Ru substituting for Co at the coincidence interface of Si-terminated CoSi2(111) with Ta-terminated WC-type TaN(0001), substituting for Co 1.8 Å from the interface plane, one solute atom per 0.86 nm², matched at 7:12 surface cells, rotated by 10.9°, TaN strained by -2.2% and -2.2% by r²SCAN (remark: not checked against measurements; an idealized interface, with no sites tried inside the TaN) → segregation energy relative to a substitutional site in bulk CoSi2 (negative = favorable segregation) -0.87 eV
SnS-type SnSiSSe monolayer with an upper Si–Se sublayer and a lower Sn–S sublayer, in a form with the polar displacement turned along the zigzag axis, on the polar form's lattice by r²SCAN (remark: not checked against measurements; the gap closes away from the polar form, so it's sensitive to the k-mesh) → energy relative to the polar phase 736.54 meV per 4-atom cell
amorphous oxide of Ga and Zn in the atomic ratio 1:1, O atom (bonded to 2 Ga and 1 Zn; 3.37 Å from the defect) at an O vacancy holding two H (charge 0; as two H on metals; the missing O was bonded to 2 Ga and 1 Zn; nearest metals Ga at 1.8 Å, Zn at 2.0 Å, Zn at 3.0 Å, Zn at 3.1 Å and Ga at 3.2 Å) by r²SCAN (remark: such values missed their lab check; a learned potential made the glass; includes a lasting rearrangement of the glass; the sign means little, as η is near 1) → ¹⁷O C_Q 3.96 MHz, electric field gradient asymmetry parameter 0.94
amorphous oxide of In and Ga in the atomic ratio 1:1, In atom (bonded to 5 O; 3.91 Å from the defect) at interstitial H (charge +1; as a hydroxyl; nearest metals Ga at 2.3 Å, Ga at 2.4 Å, Ga at 2.7 Å, Ga at 2.8 Å and In at 2.9 Å) by r²SCAN (remark: not checked against measurements; a learned potential made the glass; without the cell's charged background, about 0.2 eV higher per unit of positive charge; with the core hole its sign may differ) → In 1s BE shift (initial state only) vs. mean In BE of the defect-free film 0.38 eV, initial-state ΔBE(In 1s) vs. the same atom without the defect 0.11 eV
Ta5N6 in P63/mcm, Nb migration by the interstitial mechanism by r²SCAN → Q_Bader(Nb), lowest-energy state 1.54 e, local magnetic moment on Nb in the most stable configuration 0 Bohr magnetons, defect-induced volume change upon relaxation, lowest-energy state 8.6 Å^3, shortest Nb-N distance in the lowest-energy state 2.17 angstrom, shortest Nb-Ta distance in the lowest-energy state 2.73 angstrom
gaseous ZrCl3(hmds), name: (bis(trimethylsilyl)amido)trichlorozirconium by G0W0@ωB97X-D3(BJ)//ωB97X-D3(BJ) (remark: not checked against measurements) → electron binding energy of occupied level 7, numbered downward from the highest with degenerate levels taken together 11.9 eV, electron binding energy of occupied level 8, numbered downward from the highest with degenerate levels taken together 12.3 eV, electron binding energy of occupied level 9, numbered downward from the highest with degenerate levels taken together 12.5 eV, electron binding energy of occupied level 10, numbered downward from the highest with degenerate levels taken together 12.7 eV, electron binding energy of occupied level 11, numbered downward from the highest with degenerate levels taken together 12.9 eV, electron binding energy of occupied level 12, numbered downward from the highest with degenerate levels taken together 13.7 eV
bixbyite In2O3, complex of a Ga dopant on an In site and an In monovacancy, charge -1, on the In site with 6 O at 2.13 to 2.23 Å, atom: In with 5 O at 2.05 to 2.22 Å, 3.4 Å from the defect by HSE06 ΔSCF on r2SCAN geometries (remark: such values missed their lab check, which had only other elements) → In 3d core-level shift relative to the same site in the perfect crystal -0.19 eV, In 3d binding energy minus its site-averaged value in the defect-free lattice -0.17 eV
Si(001) with an overlayer of SiO2 (model 3), Si vacancy with added H (charge 0; spin moment 1 μB; 3.0 Å into the Si from the interface; nearest its centre are H at 0.6 Å, Si at 1.8 Å and Si at 2.1 Å) in a stack by PBEsol on HSE06 geometries (remark: atoms' shifts narrowly missed their lab check; one small model of the interface; atoms move off their sites) → initial-state Si 2p BE shift due to the defect for the atom with the higher of 2 distinct values 3.9 Å from its center 0.18 eV, defect-induced initial-state O 1s CLS of a single atom at 4.1 Å from the centre of the defect 0.07 eV, defect-induced initial-state Si 2p CLS of a single atom at 4.1 Å from the centre of the defect 0.17 eV, defect-induced initial-state Si 2p CLS of a single atom at 4.2 Å from the centre of the defect -0.11 eV, defect-induced initial-state Si 2p CLS of a single atom at 4.5 Å from the centre of the defect -0.09 eV
GeSe2 (amorphous), one Xe atom, at one cell's lowest site, centred 3.56 Å from the nearest atom of the undisturbed glass, closest contact Xe to Se 3.78 Å, at rest by r2SCAN+rVV10 (remark: a learned potential made the glass) → xenon partial charge from Bader analysis 0.00 e, largest single-atom displacement of the glass network 0.28 angstrom, host strain energy 0.06 eV
WN in Pm-3m, dissolved Sb, rich limits set by the pure elements or spontaneous vacancies, ignoring other compounds by optB86b-vdW on r2SCAN geometries (remark: not checked against measurements) → equilibrium interstitial diffusion activation energy Q in the W-rich limit, measured from its lowest-energy site 4.91 eV, equilibrium interstitial diffusion activation energy Q in the N-rich limit, measured from its lowest-energy site 5.99 eV
monoclinic HfO2 in P21/c, Sn on Hf's site next to interstitial H, net spin 1 μB at charge 0 and 0 μB at charge -1, in a metastable form at charge 0 by HISS (remark: one charge is never the lowest (negative U); it has rearranged away from the named sites; one vibration describes it poorly; such values missed their lab check) → Huang–Rhys factor S for relaxation in charge state 0 from the geometry of charge state -1 53, effective phonon energy at charge 0, 0/-1 configuration coordinate 31 meV, Huang–Rhys factor S for relaxation in charge state -1 from the geometry of charge state 0 46, effective phonon energy at charge -1, 0/-1 configuration coordinate 41 meV, free-to-bound emission linewidth at 0 K (electron capture in charge state 0) 0.58 eV
alpha-GaN, complex of a P dopant on a N site and a N monovacancy, net spin 0 μB at charge +1 and 1 μB at charge 0, in a metastable form at charge +1 by DD-r2SCAN (remark: such barriers missed their lab check, and real ones can be far lower) → activation barrier for capture of an electron at charge +1, Marcus model 0.00 eV, classical barrier for hole capture at charge state 0 (configuration-coordinate diagram) 1.83 eV, Eb (Marcus), hole capture, q = 0 1.40 eV
β-Si3N4(0001) with mixed NH2 (6.0 per nm²) and NH (6.0 per nm²) termination, reaction N-Si(SiCl3)Cl2* + N2H4 → N-Si(SiCl3)Cl(NHNH2)* + HCl (co-reactant's ligand exchange; following N-H* + Si2Cl6 → N-Si(SiCl3)Cl2* + HCl; the grafted Si is bonded to one NH of the surface; SiCl3 = trichlorosilyl), 1.50 nm² cell by transition-state theory on ωB97M-V//r2SCAN+rVV10 (remark: r2SCAN+rVV10 missed its lab check on barriers; a higher saddle may lie on the way; the products lie above the transition state) → log10 of the surface reaction rate constant in s⁻¹, starting from the adsorbed state, at 300 °C 6.6, log10 of the surface reaction rate constant in s⁻¹, starting from the adsorbed state, at 400 °C 7.8
Cl on O's site in amorphous In-Ga-Zn oxide (In:Ga:Zn = 1:1:4) by r²SCAN (remark: a learned potential made the glass; not checked against measurements; the sites that gave a value needn't be typical) → standard deviation over sites of the Fermi level, counted upwards from the conduction band minimum, at which the ion takes two electrons and parts into a neutral O vacancy and a distant ion (charge +1) 0.21 eV
H* + Ni(CH2CHCH2)2* → CH3CHCH2* + Ni(CH2CHCH2)* on Al-terminated NiAl(100) by harmonic transition-state theory on r2SCAN+rVV10//rev-vdW-DF2 (remark: the same calculation in rev-vdW-DF2 missed its lab check on barriers; only an estimate, as no saddle converged) → log10 of the site-normalized forward rate constant in s⁻¹ at unit coverages, 200 °C 1.7, log10 of the site-normalized forward rate constant in s⁻¹ at unit coverages, 300 °C 3.9, log10 of the site-normalized forward rate constant in s⁻¹ at unit coverages, 400 °C 5.5, log10 kb (s⁻¹ per site, unit coverages) at 300 °C -2.2
gaseous NiH(dmamp), name: (1-dimethylamino-2-methyl-2-propoxo)hydridonickel by ωB97M-V//ωB97X-D3(BJ) → anion relaxation energy (E_relaxed − E_neutral geometry) -0.31 eV
Hf_Mg-doped MgZnO2 (Pmc21) at 6.25% site fraction, 1.3×10²¹ Hf/cm³, ordered alloy, periodic array of neutral dopants, at the undoped r2SCAN lattice, no spin-orbit coupling by LAK on r2SCAN geometries (remark: not checked against measurements) → free-electron density normalized to the dopant density (n/N_dop) 2
Rh(100): C2H6* → 2 CH3* by r2SCAN+rVV10//rev-vdW-DF2 (remark: the same calculation in rev-vdW-DF2 missed its lab check) → Ea from the adsorbed reactant 1.63 eV, saddle-point energy with respect to the gaseous reactant 1.21 eV
amorphous oxide with a metal composition of In:Ga:Zn = 2:3:1, Ga atom (neighbours O at 1.75, 1.78 and 1.83 Å; nearest metal Ga at 3.16 Å; 2.06 Å from the defect) at an O vacancy (charge +2; the missing O was bonded to 2 In and 1 Ga; nearest metals In at 1.7 Å, Ga at 2.1 Å, In at 2.5 Å, Ga at 2.8 Å and Zn at 3.0 Å) by LAK ΔSCF on r2SCAN geometries (remark: not checked against measurements; a learned potential made the glass; includes a lasting rearrangement of the glass; without the cell's charged background, about 0.2 eV higher per unit of positive charge) → XPS chemical shift ΔEb of the Ga 2p level relative to its mean in the defect-free film 0.99 eV
α-cristobalite SiO2(101) slab with single (Q3) silanols at a coverage of 4.9 nm⁻², Ta atom (bonded to 5 I, and to O of the surface) of intact adsorbed TaI5, coverage 0.61 per nm² by PBEsol ΔSCF on r2SCAN+rVV10 geometries (remark: not checked against measurements; less sure for a transition metal in a compound) → Ta 4f7/2 binding energy shift relative to Ta bonded to 5 I in gas-phase TaI5 -0.31 eV
ZrN in Fm-3m, germanium impurity atoms dissolved, rich limits set by the pure elements or spontaneous vacancies, ignoring other compounds by optB86b-vdW on r2SCAN geometries (remark: the same calculation in r2SCAN missed its lab check) → equilibrium activation energy for diffusion by the N vacancy mechanism, relative to its most stable site (Zr-rich limit) 3.27 eV, activation energy for N-vacancy-mediated diffusion at equilibrium under N-rich conditions, referenced to the most stable site 9.38 eV
bare wurtzite ZnO(10-10), ordered monolayer of the thiol C11H24S (R-SH → RS* + H*, R = undecyl, H* on a surface anion), 2.98 molecules per nm², 1 per cell by rev-vdW-DF2 (remark: not checked against measurements) → monolayer formation energy per molecule from the uncoated substrate and the vapor (negative values favorable) -2.73 eV, ΔE_rxn per unit area (vs uncoated surface + gas, negative if exothermic) -8.2 eV/nm²
Ir in Fm-3m, (3 3 -1)-oriented surface, unreconstructed, vicinal to (110) by RPBE on rescaled PBEsol geometries (remark: not checked against measurements) → vacuum work function 4.9 eV
PtSe2/In2Te3 heterobilayer with polar α-In2Se3-type In2Te3, 2×2 on √3×√3 cells, rotated by 30°, the polar layer strained to fit, the polar layer's dipole away from PtSe2, which lies on its sixfold side by rev-vdW-DF2 (remark: not checked against measurements) → conduction band offset of PtSe2 relative to the polar layer 0.556 eV, conduction band minimum of PtSe2 relative to the vacuum level below the polar layer -3.606 eV
wurtzite AlN in P63mc, Ti on Al's site next to Zr on Al's site, charge +1, spin 1/2, about Cs symmetry, nucleus: Al with 4 N at 1.87 to 1.90 Å, 2.96 Å from the atom with the most spin, mean of 2 alike by DD-PBE0 on HSE06 geometries (remark: the isotropic part lacks core polarization) → ²⁷Al isotropic hyperfine coupling constant 3.55 MHz, ²⁷Al anisotropic hyperfine constant b (A∥ = a + 2b) 0.62 MHz
adsorbed methanol (MeOH) on the bare (110) facet of GaP, coverage 0.80 per nm², intact by r2SCAN+rVV10 → surface deformation energy 0.14 eV, molecular deformation energy on adsorption 0.03 eV, interaction energy of the strained adsorbate and surface in the distortion/interaction analysis -1.31 eV, dispersion component of the adsorption energy from the nonlocal correlation functional -0.17 eV, ΔZPE_ads 0.06 eV, maximum harmonic frequency of the adsorbate 3352 cm-1
cluster of 3 Re atoms on the bare TiC(100) surface, lowest form found, unreacted with the surface by PBEsol (remark: the same calculation in r2SCAN+rVV10 missed its lab check) → energy gain per atom on clustering of isolated adatoms (positive if clustering is favorable) 0.77 eV, binding energy of one atom to the rest of the adsorbed cluster, relative to an isolated adatom (positive if bound) 1.63 eV, E/atom above the bulk metal 2.50 eV, average binding energy per atom of the supported cluster, free-atom reference (positive = bound) 6.29 eV
bare Au(111), ordered monolayer of the sulfonic acid C6H6O3S (R-SO3H → RSO3* + ½ H2, R = phenyl), 3.92 molecules per nm², 2 per cell by rev-vdW-DF2 (remark: this kind of calculation missed its lab check; such tilts were far too large; without the herringbone reconstruction) → mean polar angle of the tail axes w.r.t. the surface normal 1 degrees
diamond cubic Si in Fd-3m, complex of a substitutional Zn atom and C in an interstitial position, net spin 1 μB at charge +1 and 0 μB at charge 0 by HSE06 (remark: it has rearranged away from the named sites; the same atoms are lower as another defect; such values missed their lab check) → free-to-bound emission linewidth at 0 K (electron capture in charge state +1) 0.12 eV
amorphous oxide with a metal composition of In:Ga:Zn = 3:2:1, O atom (bonded to 1 In, 1 Ga and 1 Zn; to 1 In, 1 Ga and 2 Zn without the defect; 1.85 Å from the defect) at interstitial H (charge +1; as a hydroxyl; nearest metals Zn at 2.4 Å, In at 2.6 Å, Zn at 2.8 Å, Ga at 3.2 Å and Ga at 3.4 Å) by HSE06 on r2SCAN geometries (remark: such values missed their lab check; a learned potential made the glass) → ¹⁷O C_Q 4.12 MHz
amorphous oxide of In and Ga in the atomic ratio 1:5, Ga atom (bonded to 4 O at 1.81 to 1.91 Å), defect-free, quenched sample 4 by LAK on r2SCAN geometries (remark: such values missed their lab check; a learned potential made the glass) → quadrupole interaction constant C_Q of the ⁷¹Ga nucleus -22.0 MHz
amorphous SiO2/amorphous InGaZnO4 heterostructure, In atom (bonded to 3 O at 2.00 to 2.27 Å and 1 N at 2.09 Å; bonded to the added N; 0.1 Å into the amorphous SiO2 from the interface) at an O vacancy with added N (charge -1; 1.3 Å into the amorphous InGaZnO4 from the interface) in a stack by PBEsol ΔSCF on HSE06 geometries (remark: atoms' shifts narrowly missed their lab check; one small model of the interface; includes this model's interface dipole) → ΔEB(In 3d) referenced to the average line position inside the a-InGaZnO4 layer without the defect -0.39 eV, indium 3d chemical shift excluding final-state screening, referred to the average photoemission line inside the amorphous InGaZnO4 film without the defect -0.51 eV, final-state term in ΔEB(In 3d), taking the interior mean of the defect-free amorphous InGaZnO4 as zero 0.12 eV